DFT results

formula, system, functional, zero-point energy correction to the co-adsorption energy of the two reactant molecules [eV], ΔZPE of reaction (isolated reactants to isolated products) [eV]
(101)-oriented α-cristobalite SiO2 with 4.9 single surface silanol groups per square nanometer, "etch step (*O)2SiF2 + H2O(g) + H2O(g) → (*O)SiF2(OH) + *OH + H2O(g) (H2O breaking the Si-O back bond, with a second H2O as the proton's relay; once the site has reacted with 1 HF), 1.63 nm² cell", r2SCAN+rVV10, 0.22, 0.09